When neutral oxygen at an interstitial site in In2GaAlP4 (#111) (32-atom supercell, referenced to the pure elements) is calculated with MACE-MPA-0 (machine-learned potential), the E_form is -2.24 eV.
We ran DFT-LDA on neutral antisite indium on the gallium sublattice (next to 1 In and 3 Se) in In2Ga2Se3Te (#156) (32-atom supercell, referenced to the pure elements) (remark: doubtful: it includes the strain energy of another functional's geometry) and found that its E_form is -0.11 eV.
When the neutral antimony vacancy in L-antimony(III) oxide fluoride (#62) (24-atom supercell, referenced to the pure elements) is calculated with PBE+D3(BJ) (remark: doubtful), the E_form is 5.60 eV.
We ran DFT-LDA on neutral hydrogen at an interstitial site in Sb4Te5Se (#1) (30-atom supercell, referenced to the pure elements) (remark: doubtful: it includes the strain energy of another functional's geometry) and found that its E_form is 0.67 eV.
We ran PET-OMAD-S (machine-learned potential) on the neutral sulfur vacancy in TaSnS2 (#194) (32-atom supercell, referenced to the pure elements) and found that its E_form is 3.60 eV.
When neutral antisite selenium on the sulfur sublattice (site 1 of 3) in Mo4Se5S3 (#1) (24-atom supercell, referenced to the pure elements) is calculated with PBE+D3(BJ) (remark: doubtful: it relaxed to a cell whose proportions differ from the given one's by over 8%), the E_form is 0.50 eV.
We ran GGA-PBE on neutral antisite niobium on the tantalum sublattice in TaNbO5 (#12) (28-atom supercell, referenced to the pure elements) and found that its E_form is 0.58 eV.
We ran SevenNet-l3i5 (machine-learned potential) on the neutral aluminum vacancy in MgZnAl4O8 (#216) (28-atom supercell, referenced to the pure elements) and found that its E_form is 11.28 eV.
We ran PBE+D3 on a neutral Al vacancy (site 1 of 4) in Al2SeS (R3m) (32-atom cell, from the pure elements) (remark: doubtful: it includes the strain energy of another functional's geometry) and found that its E_form is 2.52 eV.
We ran r2SCAN meta-GGA on neutral antisite bismuth on the hafnium sublattice in HfPdBi (#107) (27-atom supercell, referenced to the pure elements) and found that its E_form is 1.13 eV.
We ran GGA-PBEsol on a neutral B interstitial in MgAl2 (Cmmm) (36-atom cell, Mg-rich) (remark: doubtful: it includes the strain energy of another functional's geometry) and found that its E_form is 1.00 eV.
We ran PET-OMAD-S (machine-learned potential) on a neutral Pt vacancy (site 1 of 7) in Pt7PdGeSi7 (Pm) (32-atom cell, from the pure elements) and found that its E_form is 2.16 eV.